compound	space group	case	method	result
Hf4MoN3	P63/mmc	-	DFT (LDA)	density of states within about 0.4 eV of the Fermi level 0.574 states/eV per atom
monoclinic WTa$_6$	C2/m, monoclinic	+3% equibiaxial strain in (010)	SevenNet-l3i5 (machine-learned potential)	energy relative to the unstrained cell 16.00 meV/atom; mean in-plane stress, positive in tension 4.552 GPa
rhombohedral Cu$_3$TeO$_3$F$_3$	R3, rhombohedral	-	SevenNet-0 (machine-learned potential)	lowest optical phonon at the zone centre (negative if imaginary) -30.81 cm⁻¹
tetragonal PbZrSn$_2$O$_6$	P4mm, tetragonal	at 7.5 gigapascals	SCAN	electron effective mass 0.33 electron masses
trigonal NaKCsSb	P$\bar{3}$m1, trigonal	-	DFT-PBEsol	hole mass (harmonic mean over directions) 0.792 m_e; shear modulus (Hill average) 8.78 GPa; Young's modulus (Hill average) 21.59 GPa; elastic constant C11 28.95 GPa; elastic constant C12 8.65 GPa
tetragonal Ga$_2$LiSc$_2$	P4/mbm, tetragonal	-	DFT-HSE06	lowest optical phonon at the zone centre (negative if imaginary) 81.89 cm⁻¹
orthorhombic GaCaNO	Pca2$_1$, orthorhombic	-	AK13	calculated band gap 3.63 eV
monoclinic MnMgO$_2$	P2$_1$/m, monoclinic	under +1.5% shear between [100] and [010]	PET-OMat-S (machine-learned potential)	energy relative to the unstrained cell 0.533 meV/atom; shear stress 1.094 GPa
tetragonal CuAg$_2$NTe$_4$	P$\bar{4}$2$_1$m, tetragonal	-	r2SCAN+SOC	density of states within about 0.4 eV of the Fermi level 0.448 states/eV per atom; energy relative to the I-4 order 4.977 meV/atom
tetragonal Cd$_2$RbCsSbAs	P4mm, tetragonal	-	HISS	calculated band gap 0.67 eV
GaAsAl₄N₂P₄	Cm	constrained to the InGaAl₄N₂P₄ lattice	DFT-r2SCAN	calculated band gap 0.69 eV
tetragonal Cu$_4$Cr	I4/m, tetragonal	-	DFT-PBEsol	formation energy 0.20 eV per atom